Simulation summary

Calculations on TiMoCN (Cm) (-1.2% biaxial strain in the (001) plane) with SevenNet-0 (machine-learned potential) yield an elastic strain energy of 3.389 meV atom⁻¹ and a ⟨σ_∥⟩ (tension positive) of -4.172 GPa.
With GGA-PBEsol, we obtain for PtNiSi2 (Pmn21) (+1.5% biaxial strain in the (010) plane) an average volume per atom of 13.6 Å^3/atom.
With LAK, we obtain for ZrHf2NbN4 (Cmmm) (+2.4% uniaxial strain along [010]) a density of states within about 0.2 eV of the Fermi energy of 0.357 states/eV per atom.
With MS2, we obtain for Tl2Na2PBr (P4mm) an electron effective mass of 0.33 mₑ.